Computed values

Formula & Case & Functional & Remark & C_Q(¹¹⁵In) [MHz] \\
\hline
low-density non-crystalline InGaZnO4 (mass density 4.75 g/cm³) & In atom (bonded to 5 O at 2.04 to 2.61 Å), defect-free, quenched sample 4 & r²SCAN with semicore states & such values missed their lab check, which had only other elements; a learned potential made the glass & -246 \\